Computed values

Formula	System	Functional	Remark	Result
bare Au(111)	ordered monolayer of the thiol C6HF5S (R-SH → RS* + ½ H2, R = pentafluorophenyl), 2.75 molecules per nm², 1 per cell	BEEF-vdW on rev-vdW-DF2 geometries	this kind of calculation missed its lab check; without the metal adatoms that real thiolates bind; such changes were mostly too negative; without the herringbone reconstruction	change in work function on coating 0.30 eV
amorphous InGaZnO4 of low density (5.53 g/cm³)	Zn atom (neighbours O at 1.92, 2.03 and 2.06 Å; H at 1.66 Å; nearest metal Ga at 2.94 Å; 1.66 Å from the defect) at an O vacancy holding one H (charge +1; as H on metal; the missing O was bonded to 1 Ga and 2 Zn; nearest metals Ga at 1.7 Å, Zn at 2.0 Å, Ga at 3.0 Å, Zn at 3.1 Å and Ga at 3.7 Å)	HSE06 on r2SCAN geometries	such values missed their lab check; a learned potential made the glass	quadrupole coupling C_Q of ⁶⁷Zn -20.2 MHz; field-gradient asymmetry η 0.46